DFT results

aqueous cleavage of the Si-O bond of Si(CH3)2(OH)-OH (a cluster model of a low-k organosilicate) by OH⁻, with 3 extra explicit water molecules and 1 M etchant, via an associative route by ωB97M-V/C-PCM//B3LYP-D4 (remark: this method missed its lab check) => Gibbs energy change ΔG for forming the prereaction complex from the separated reactants at 25 °C -2.7 kJ mol⁻¹, ΔG of TS1 for Si-O bond formation at 25 °C with respect to the separate reactants 61.5 kJ mol⁻¹, Gibbs free energy of the intermediate (adduct) relative to the separated reactants at 25 °C 52.5 kJ mol⁻¹, ΔG of TS2 vs. separated reactants (Si–O cleavage, 25 °C) 60.5 kJ mol⁻¹, ΔGPC relative to isolated reactants (T = 25 °C) -4.1 kJ mol⁻¹
the aqueous cleavage of the Si-Si bond of SiH(SiH3)2-SiH3 (a cluster model of silicon) by HF, 2 further explicit waters, etchant at 1 mol/L, direct path with no adduct by LC-ωPBE-D3(BJ)/SMD//B3LYP-D4 (remark: this method missed its lab check) => Gibbs energy change ΔG for forming the prereaction complex from the separated reactants at 25 °C 30.8 kJ mol⁻¹, Gibbs free energy of the transition state (Si–F formation, Si–Si cleavage and 3 H transfers) relative to the separated reactants at 25 °C 148.5 kJ mol⁻¹, ΔGPC relative to isolated reactants (T = 25 °C) -23.5 kJ mol⁻¹
Ge–O bond cleavage in Ge(OH)3-OSiH3 (a cluster model of SiGe oxide) by aqueous HF2⁻, with 4 extra explicit water molecules and 1 M etchant, via an associative route by PBE0-D3(BJ)/SMD//B3LYP-D4 (remark: this method missed its lab check) => Gibbs energy change ΔG for forming the prereaction complex from the separated reactants at 25 °C 2.4 kJ mol⁻¹, ΔG of TS1 for Ge-F bond formation at 25 °C with respect to the separate reactants 28.5 kJ mol⁻¹, Gibbs free energy of the intermediate (adduct) relative to the separated reactants at 25 °C 10.5 kJ mol⁻¹, ΔG(TS2, Ge–O cleavage + H transfer) vs. separated reactants at 25 °C 42.2 kJ mol⁻¹, ΔGPC relative to isolated reactants (T = 25 °C) -4.5 kJ mol⁻¹
aqueous cleavage of the Si-N bond of Si(OPO(OH)2)(OH)2-NHSiH3 (a cluster model of nitride in phosphoric acid) by two HF, 1 M pre-complexed etchant, +3 explicit H2O, associative route by LC-ωPBE-D3(BJ)/SMD//B3LYP-D4 (remark: this method missed its lab check) => Gibbs energy change ΔG for forming the prereaction complex from the separated reactants at 25 °C -8.7 kJ mol⁻¹, ΔG of TS1 for Si-F bond formation at 25 °C with respect to the separate reactants 27.7 kJ mol⁻¹, free energy of intermediate 1 (adduct) at 25 °C with respect to the separated reactants -2.5 kJ mol⁻¹, Gibbs energy ΔG of transition state 2 (transfer of hydrogen) relative to the infinitely separated reactants at 25 °C 1.1 kJ mol⁻¹, G(INT2, adduct) − G(separated reactants) at 25 °C -44.0 kJ mol⁻¹, ΔG‡ for Si-N bond cleavage via TS3 measured from the separated reactants at 25 °C -18.8 kJ mol⁻¹
the aqueous cleavage of the Si-Ge bond of SiH2(GeH3)-GeH3 (a cluster model of SiGe) by HF2⁻, 4 further explicit waters, etchant at 1 mol/L, associative path by ωB97M-V/C-PCM//B3LYP-D4 (remark: this method missed its lab check) => Gibbs energy change ΔG for forming the prereaction complex from the separated reactants at 25 °C 41.8 kJ mol⁻¹, Gibbs activation energy ΔG‡ of TS1 measured from the separate reactants (2 H transfers with formation of the Si-F bond, 25 °C) 68.1 kJ mol⁻¹, free energy of intermediate 1 (adduct) at 25 °C with respect to the separated reactants 47.9 kJ mol⁻¹, G(INT2) − G(separated reactants) at 25 °C (bond broken, new group on the center) 75.5 kJ mol⁻¹, G(TS3) − G(separated reactants) at 25 °C for forming the Si–F bond with 2 H transfers 83.2 kJ mol⁻¹, Gibbs free energy change ΔG from the free reactants to the 3rd intermediate (bond broken, central atom bearing a new group) at 25 °C 67.5 kJ mol⁻¹
aqueous-phase oxidation of SiH2(GeH3)-GeH3 (a cluster representing SiGe) at the Si-Ge bond by the HO2⁻ ion, etchant conc. 1 M, multistep oxidation, 0 extra explicit H2O by ωB97M-V/C-PCM//B3LYP-D4 (remark: this method missed its lab check; with so few waters the separated reactants lie too high, so the etchant seems too reactive) => Gibbs energy change ΔG for forming the prereaction complex from the separated reactants at 25 °C 29.0 kJ mol⁻¹, Gibbs free energy of the intermediate (adduct) relative to the separated reactants at 25 °C -48.7 kJ mol⁻¹, Gibbs free energy of TS2 (Ge–O bond formation, Si–Ge and O–O bond cleavage) relative to the separated reactants at 25 °C -14.7 kJ mol⁻¹, ΔGPC relative to isolated reactants (T = 25 °C) -447.3 kJ mol⁻¹
the aqueous cleavage of the Si-Si bond of SiH(NH2)2-SiH3 (a cluster model of silicon-rich nitride) by water, 3 further explicit waters, in pure water, associative path by r²SCAN-D4/SMD//B3LYP-D4 (remark: this method missed its lab check) => Gibbs energy change ΔG for forming the prereaction complex from the separated reactants at 25 °C 10.9 kJ mol⁻¹, Gibbs activation energy ΔG‡ of TS1 measured from the separate reactants (2 H transfers with formation of the Si-O bond, 25 °C) 57.8 kJ mol⁻¹, free energy of intermediate 1 (adduct) at 25 °C with respect to the separated reactants -11.8 kJ mol⁻¹, Gibbs energy ΔG of transition state 2 (transfer of hydrogen) relative to the infinitely separated reactants at 25 °C 6.2 kJ mol⁻¹, G(INT2, adduct) − G(separated reactants) at 25 °C -13.2 kJ mol⁻¹, Gibbs free energy of TS3 (Si-O bond formation) relative to the separated reactants at 25 °C 25.6 kJ mol⁻¹
the aqueous cleavage of the Si-O bond of Si(OSiH3)(CH3)2-OSiH3 (a cluster model of a low-k organosilicate) by OH⁻ with N(CH3)4⁺, 3 further explicit waters, etchant at 1 mol/L, its parts already together, associative path by ωB97M-V/C-PCM//B3LYP-D4 (remark: this method missed its lab check) => Gibbs energy change ΔG for forming the prereaction complex from the separated reactants at 25 °C 34.2 kJ mol⁻¹, ΔG of TS1 for Si-O bond formation at 25 °C with respect to the separate reactants 53.2 kJ mol⁻¹, Gibbs free energy of the intermediate (adduct) relative to the separated reactants at 25 °C 34.2 kJ mol⁻¹, ΔG of TS2 vs. separated reactants (Si–O cleavage, 25 °C) 46.0 kJ mol⁻¹, ΔGPC relative to isolated reactants (T = 25 °C) -12.4 kJ mol⁻¹
cleavage of the Ge-H bond of GeH2(SiH3)-H (a cluster model of SiGe) by OH⁻ with N(CH3)4⁺ in aqueous solution, direct reaction with 1 M pre-associated etchant without forming an adduct, 3 extra explicit solvent waters by ωB97M-V/C-PCM//B3LYP-D4 (remark: this method missed its lab check) => Gibbs energy change ΔG for forming the prereaction complex from the separated reactants at 25 °C 35.1 kJ mol⁻¹, Gibbs energy with respect to the infinitely separated reactants of the intermediate with the bond cleaved and a new group attached to the centre at 25 °C 99.6 kJ mol⁻¹, ΔGPC relative to isolated reactants (T = 25 °C) 13.4 kJ mol⁻¹
cleavage of Ga-N in Ga(OH)2(H2O)-NHGa(OH)2(H2O) by HOOC-COOH in water, Ga(OH)2(H2O)-NHGa(OH)2(H2O) being a cluster model of GaN, plus 3 explicit H2O, etchant conc. 1 M, route beginning with attachment of the incoming group to the metal by ωB97M-V/C-PCM//B3LYP-D4 (remark: this method missed its lab check; includes the metal's uptake of water; the metal may hold too few waters; forms with a further bridge, which can be much lower, were left out) => Gibbs energy change ΔG for forming the prereaction complex from the separated reactants at 25 °C -15.4 kJ mol⁻¹, first transition-state free energy with respect to infinitely separated reactants (gallium–oxygen bond formation and hydrogen transfer, 25 °C) -22.4 kJ mol⁻¹, G_rel of the 1st intermediate (intact bond, new metal-bound group other than H2O, T = 25 °C, referenced to separated reactants) -35.7 kJ mol⁻¹, Gibbs free energy change ΔG on going from the separated reactants to the second TS (Ga–O bond formation) at 25 °C -33.3 kJ mol⁻¹, Gibbs free energy change at 25 °C from the separated reactants to the second intermediate, with the bond intact and a new non-water ligand on the metal center -77.0 kJ mol⁻¹, ΔGPC relative to isolated reactants (T = 25 °C) -115.1 kJ mol⁻¹
aqueous oxidation of the Si-H bond of Si(SiH3)2(OH)-H (a cluster model of silicon) by peracetic acid with HF, multi-step oxidation pathway, 3 extra explicit waters, 1 mol L⁻¹ pre-associated etchant by LC-ωPBE-D3(BJ)/SMD//B3LYP-D4 (remark: this method missed its lab check) => Gibbs energy change ΔG for forming the prereaction complex from the separated reactants at 25 °C 11.6 kJ mol⁻¹, free energy of intermediate 1 (adduct) at 25 °C with respect to the separated reactants 52.3 kJ mol⁻¹, ΔG(separated reactants → TS2) at 25 °C with 4 H transfers in TS2 54.7 kJ mol⁻¹, G(INT2, adduct) − G(separated reactants) at 25 °C 34.9 kJ mol⁻¹, Gibbs energy of the third transition state relative to the separated reactants (H-O forms, Si-H breaks, O-O breaks and 3 H transfers, 25 °C) 122.1 kJ/mol, ΔGPC relative to isolated reactants (T = 25 °C) -433.8 kJ mol⁻¹
Hf-O bond breaking by H2O2(aq), without O-O scission, in HfO2 modeled as a Hf(OH)F2-OHf(OH)3 cluster, plus 3 explicit H2O, etchant conc. 1 M, route beginning with attachment of the incoming group to the metal by PBE0-D3(BJ)/SMD//B3LYP-D4 (remark: this method missed its lab check; includes the metal's uptake of water; the metal may hold too few waters; forms with a further bridge, which can be much lower, were left out) => Gibbs energy change ΔG for forming the prereaction complex from the separated reactants at 25 °C -76.4 kJ mol⁻¹, ΔG of TS1 for Hf-O bond formation at 25 °C with respect to the separate reactants -53.9 kJ mol⁻¹, G_rel of the 1st intermediate (intact bond, new metal-bound group other than H2O, T = 25 °C, referenced to separated reactants) -86.3 kJ mol⁻¹, Gibbs free energy change at 25 °C from the separated reactants to the second intermediate, with the bond intact and a new non-water ligand on the metal center -106.5 kJ mol⁻¹, ΔG‡ for Hf-O bond cleavage via TS3 measured from the separated reactants at 25 °C -47.4 kJ mol⁻¹, ΔGPC relative to isolated reactants (T = 25 °C) -75.7 kJ mol⁻¹